## gas-phase dissociative electron attachment e⁻ + Zr(NH2)(NMe2) → Zr(NH2) + NMe2⁻
ωB97M-V//ωB97X-D3(BJ) results
remark: not checked against measurements; a ground state's spin is unsure; spin-contaminated
0 K thermochemical threshold energy: 3.24 eV